DFT results

With HSE, we obtain for the (110) surface of MgZnTe2 in I-42d (ending in Te over MgZn, from the bulk band edges) an electron affinity of 3.20 eV.

Calculations on a calcium interstitial (Ca_i) in weberite-type Ca2Sb2O7 with r2SCAN with HSE06 band edges (remark: further charges may be stable) yield a unpaired electrons (charge +2) of 0.00 and a unpaired electrons (charge +1) of 1.